{"formula": "ordered SnS₀.₅Te₀.₅", "sg": "Cm, #8", "case": "-2% [100] uniaxial strain", "xc": "PBEsol", "computed E_g [eV]": 0.00}
{"formula": "A15 V₃Co", "case": "(001)-plane biaxial strain: +0.8%", "xc": "PBE", "computed E_g [eV]": 0.00}
{"formula": "FeO (iron monoxide)", "sg": "Fm3̄m, #225", "case": "applied [110]–[001] shear of +2.25%", "xc": "PBE", "computed E_g [eV]": 0.00}
{"formula": "Bi3SbSe2Te4", "case": "sheet, -0.75% biaxial strain in its plane", "xc": "PBE0@PBE", "computed E_g [eV]": 2.06}
{"formula": "HfPtS₄", "sg": "P2/m, #10", "case": "+3% biaxial (100) strain at constant perpendicular cell length", "xc": "r2SCAN+rVV10", "computed E_g [eV]": 0.91}
{"formula": "ordered Ga₀.₇₅Al₀.₂₅As", "sg": "P3m1, #156", "xc": "PBE0@PBE", "computed E_g [eV]": 2.04, "observed": "Ga0.75Al0.25As (alloy, F-43m): band gap 1.81 eV (film, 300 K, direct, reflectivity)"}
{"formula": "WSiC₂", "sg": "P6₃mc, #186", "case": "at a pressure of 5 GPa", "xc": "rev-vdW-DF2", "computed E_g [eV]": 0.00}
{"formula": "AlSb (aluminium antimonide)", "case": "at a pressure of 1.5 GPa", "xc": "revTPSS", "computed E_g [eV]": 1.18, "observed": "AlSb (F-43m) at ambient pressure: band gap 1.63 eV (300 K, bulk)"}
{"formula": "Sn₃ZnO₄", "sg": "Cmmm, #65", "xc": "HSEsol", "computed E_g [eV]": 0.00}
{"formula": "InGaAlSb₃", "sg": "Cm, #8", "case": "57% unlike-species pairs, Cm ordering", "xc": "HSE06@PBE", "computed E_g [eV]": 0.61}
{"formula": "GaB4N5", "sg": "R3m", "case": "-1% biaxial strain in the (10-10) plane", "xc": "r2SCAN+rVV10", "computed E_g [eV]": 2.69}
{"formula": "Te2MoO9", "sg": "P-3m1", "xc": "MS2", "computed E_g [eV]": 0.39}
{"formula": "HoOs₂Ge₂", "sg": "I4/mmm, #139", "xc": "r2SCAN+rVV10", "computed E_g [eV]": 0.00}
{"formula": "Mn2NiCu", "sg": "R3m", "xc": "SCAN", "computed E_g [eV]": 0.00}
{"formula": "SrAu₅", "sg": "P6/mmm, #191", "case": "-1.5% [0001] uniaxial strain", "xc": "LDA", "computed E_g [eV]": 0.00}
{"formula": "GaIn₂AlO₆", "sg": "R3, #146", "xc": "B3LYP", "computed E_g [eV]": 4.21}